{"formula": "SnF2", "sg": "Cc, #9", "xc": "r2SCAN+rVV10", "bandgap pressure coefficient α_P [meV/GPa]": 25.4, "calculated band-gap deformation potential dE_g/d ln V [eV]": -0.41, "calculated direct-gap volume deformation potential a_V [eV]": -1.71, "bulk modulus (K) [GPa]": 16.0, "experimental value": "SnF2 (monoclinic, C2/c): bulk modulus 17.19 GPa (single crystal, 293 K, adiabatic, Hill average of single-crystal constants, ultrasonic pulse)"}
{"formula": "YZrPd2", "sg": "P4/mmm, #123", "xc": "r²SCAN", "mean atoms-in-molecules (AIM) charge on Y [e]": 1.61, "mean atoms-in-molecules (AIM) charge on Zr [e]": 1.64, "mean atoms-in-molecules (AIM) charge on Pd [e]": -1.63}
{"formula": "Ag2S", "sg": "Cmcm, #63", "xc": "r²SCAN", "C44 [GPa]": 5.3, "C55 [GPa]": 8.5, "C66 [GPa]": 8.6}
{"formula": "Rb3CuMn2Cl9", "sg": "C2/m", "xc": "HSE06", "calculated band-gap energy [eV]": 1.53}
{"formula": "Ba6Pt2Se", "sg": "R3, #146", "xc": "r²SCAN", "bulk modulus K [GPa]": 19}
{"formula": "TlZn4Sb3O12", "sg": "R3, #146", "xc": "r²SCAN", "mean atoms-in-molecules (AIM) charge on Tl [e]": 0.81, "mean atoms-in-molecules (AIM) charge on Zn [e]": 1.36, "mean atoms-in-molecules (AIM) charge on Sb [e]": 3.04, "mean atoms-in-molecules (AIM) charge on O [e]": -1.28}
{"formula": "Y2RhSn", "sg": "P4/mmm, #123", "xc": "r²SCAN", "spectral extent of optical hyperbolicity [eV]": 0.00, "mean ε2 over 800–2500 nm (interband only, no Drude term)": 26}
{"formula": "MgScInBr6", "sg": "P312, #149", "xc": "r2SCAN+rVV10", "minimum Sc–Br interatomic distance [Å]": 2.65, "minimum Mg–Br interatomic distance [Å]": 2.67, "minimum In–Br interatomic distance [Å]": 3.22}
{"formula": "Ba3Au2Al4", "sg": "C2/m, #12", "xc": "r²SCAN", "mean atoms-in-molecules (AIM) charge on Ba [e]": 1.17, "mean atoms-in-molecules (AIM) charge on Au [e]": -2.47, "mean atoms-in-molecules (AIM) charge on Al [e]": 0.36}
{"formula": "La3SiO2N3", "sg": "Fmm2, #42", "xc": "r2SCAN shifted to the HSE06 gap", "RI at 589 nm (along a)": 2.55, "refractive index n along [010] at λ = 589 nm": 2.52, "index of refraction for c-polarized light (589 nm)": 2.53}
{"formula": "Rb2Pb(CO3)2", "sg": "R-3m", "xc": "r²SCAN", "mean atoms-in-molecules (AIM) charge on Rb [e]": 0.88, "mean atoms-in-molecules (AIM) charge on Pb [e]": 1.54, "mean atoms-in-molecules (AIM) charge on C [e]": 2.33, "mean atoms-in-molecules (AIM) charge on O [e]": -1.33}
{"formula": "Y6Mg23S", "sg": "Fm-3m, #225", "xc": "r²SCAN", "ε_2^inter(0.5 eV)": 72, "ε_2^inter(0.75 eV)": 75, "ε_2^inter(1 eV)": 63, "ε_2^inter(1.25 eV)": 44, "ε_2^inter(1.5 eV)": 27, "ε_2^inter(2 eV)": 21}
{"formula": "NbNi12Sn3", "sg": "P4/mmm, #123", "xc": "r²SCAN", "Nb-site V_zz [×10²¹ V/m²]": 2.78, "EFG asymmetry parameter η at the Nb site": 0.00, "magnitude of the Nb quadrupole coupling constant [MHz]": 21.5, "highest ν_NQR(Nb) [MHz]": 3.58}
{"formula": "CaTiPt", "sg": "P4/nmm, #129", "xc": "r²SCAN", "ε_2^inter(0.5 eV)": 35, "ε_2^inter(0.75 eV)": 19, "ε_2^inter(1 eV)": 12, "ε_2^inter(1.25 eV)": 8.9, "ε_2^inter(1.5 eV)": 16, "ε_2^inter(2 eV)": 15}
{"formula": "LiCoRuF6", "sg": "P-31c, #163", "xc": "r2SCAN+U", "Co 3d orbital occupancy per atom": 7.1, "Co 3d-band center vs. VBM (occupied states) [eV]": -3.49, "Ru 4d orbital occupancy per atom": 6.0, "Ru 4d-band center vs. VBM (occupied states) [eV]": -2.19, "F 2p orbital occupancy per atom": 5.7, "F 2p-band center vs. VBM (occupied states) [eV]": -5.48}
{"formula": "C4H4CdN4O6", "sg": "P2_1/c, #14", "xc": "r2SCAN+rVV10", "mean atoms-in-molecules (AIM) charge on Cd [e]": 1.38, "mean atoms-in-molecules (AIM) charge on C [e]": 0.57, "mean atoms-in-molecules (AIM) charge on O [e]": -0.56, "mean atoms-in-molecules (AIM) charge on N [e]": -0.21, "mean atoms-in-molecules (AIM) charge on H [e]": 0.14}
{"formula": "Nd3B2N4", "sg": "Immm, #71", "xc": "r²SCAN", "bulk modulus K [GPa]": 158}
{"formula": "TiCuBi", "sg": "Pmma, #51", "xc": "r2SCAN+rVV10", "real part of the dielectric function at 633 nm": 3.2, "imaginary part of the dielectric function at 633 nm": 20}
{"formula": "Mg3TaIr4", "sg": "P4/mmm", "xc": "r²SCAN", "ρλ product along the least favorable axis [×10⁻¹⁶ Ω m²]": 18.7}
{"formula": "TiFeRhAl", "sg": "F-43m", "xc": "r²SCAN", "calculated minimum vertical gap between the valence and conduction bands [eV]": 0.40}
{"formula": "Na2In2SiS6", "sg": "Cc, #9", "xc": "r²SCAN", "bandgap pressure coefficient α_P [meV/GPa]": 12.3, "calculated band-gap deformation potential dE_g/d ln V [eV]": -0.29, "calculated direct-gap volume deformation potential a_V [eV]": -0.29, "bulk modulus (K) [GPa]": 23.8}
{"formula": "Ca2CoScO6", "sg": "P2_1/c, #14", "xc": "r2SCAN+U", "average electron effective mass [m0]": 2.50}
{"formula": "CdCrSnS4", "sg": "Imma, #74", "xc": "r²SCAN", "density of electronic states at ε_F [per eV per atom]": 0.25}
{"formula": "La2CuMnSe5", "sg": "Cmc2_1, #36", "xc": "HSE06", "calculated band-gap energy [eV]": 0.00}